DFT results

CaLaPd4Ge2 in P-6m2; PET-OMat-S (machine-learned potential); heat of formation -0.75 eV atom⁻¹
PtVS2Se2 in C2/m, 2D form, 1L nanosheet; rVV10; density of states within about 0.2 eV of the Fermi energy 0.333 states/eV per atom; spin polarization near EF 56.59 %; maximum local spin moment 1.033 Bohr magnetons
(010) AlCuPt4Co2 surface in Cm, t_film = 6.8 Å; DFT-HSE06; magnetic moment 0.69 μB/atom
BaInTeO6 in P312, (11-20) surface, 5.5 Å film; HISS; calculated Eg 0.00 eV